Computed values

compound & system & functional & remark & length of the new H-O bond in the product [Å] & length of the new Mo-H bond in the product [Å] \\
\hline
amorphous WO3 with 4.1 OH per nm² (a model of tungsten's native oxide), carrying the product of O-H* + MoOCl4 → O-MoOCl3* + HCl & reaction MoOCl3* + H2 → MoHCl3(OH)*, 1.46 nm² cell & r2SCAN+rVV10 & one patch of a glass that a learned potential made; the precursor's own reaction is doubtful & 0.97 & 1.64 \\